Computed values

r2SCAN run on Rb3KMg2F9 (P-3m1) finished: magnetic moment = 0.07 μB per atom
r2SCAN run on Co2BeGe (Fm-3m) finished: absorption cross section per particle volume (C_abs/V) for a small sphere immersed in water, 400 to 700 nm = 18 μm²/μm³, absorption cross section per particle volume (C_abs/V) for a small sphere immersed in water, 700 to 1350 nm = 6.1 μm²/μm³
r2SCAN+rVV10 shifted to the HSE06 gap run on Am(NO3)(SO4)·3H2O (P21/m) finished: refractive index n at 24° from [100] (λ = 589 nm) = 1.55, refractive index along the b axis at 589 nm = 1.65, RI at 589 nm (20° from the c axis) = 1.68
r2SCAN+rVV10 run on TlTmS2 (R-3m) (remark: 4f levels left out) finished: calculated band-gap energy = 1.53 eV
r2SCAN run on Ba2TaMoN5 (Cmc21) finished: bulk-to-shear modulus ratio = 2.51, longitudinal elastic wave velocity (v_l) = 4.50 km/s, sound velocity v_T (shear mode) = 2.30 km/s, mean sound velocity v_m = 2.57 km/s, Debye temperature θ_D = 300 K, glass limit of κ_lat = 0.77 W/(m·K)
r2SCAN run on La3Ni2Rh2As4 (P-3m1) (remark: metallic, and in good metals electrons carry most of the heat) finished: bulk-to-shear modulus ratio = 2.44, longitudinal elastic wave velocity (v_l) = 4.72 km/s, sound velocity v_T (shear mode) = 2.43 km/s, mean sound velocity v_m = 2.72 km/s, Debye temperature θ_D = 296 K, glass limit of κ_lat = 0.71 W/(m·K)
r2SCAN run on FeNi6Ge (P4/mmm) finished: magnetic moment = 0.79 μB per atom
r2SCAN run on Pt6Cu3Al (P21/m) finished: mean atomic volume = 14.0 Å3/atom
r2SCAN run on Ta7In (Cmmm) finished: incompressibility = 184 GPa
r2SCAN+rVV10 run on K5LiO2S (P4/mmm) finished: energy spacing of the two uppermost valence bands = 0.00 eV
r2SCAN run on PrCuGa3 (I4mm) finished: absorption cross section per particle volume (C_abs/V) for a small sphere immersed in water, 400 to 700 nm = 12 μm²/μm³, absorption cross section per particle volume (C_abs/V) for a small sphere immersed in water, 700 to 1350 nm = 4.5 μm²/μm³
r2SCAN run on Cs2Cu3PdF12 (R-3m) finished: conduction-band effective mass parallel to the ab plane = 2.5 m₀, effective mass of electrons along the crystallographic c axis = 8.5 m₀
r2SCAN+rVV10 run on Tl2SrO2 (R-3m) finished: conduction-band effective mass parallel to the ab plane = 0.34 m₀, effective mass of electrons along the crystallographic c axis = 0.20 m₀
r2SCAN run on Na2YMnSe4 (P2/m) finished: avg. Bader charge (Na) = 0.86 e, avg. Bader charge (Y) = 1.96 e, avg. Bader charge (Mn) = 1.23 e, avg. Bader charge (Se) = -1.23 e
r2SCAN run on Si (Imma) finished: ΔE_f = 0.08 eV/atom
r2SCAN run on Sr2Ca5Sn3N2 (Cmmm) finished: real relative permittivity (n² − k²) at 633 nm = 11, Im(ε) at 633 nm = 13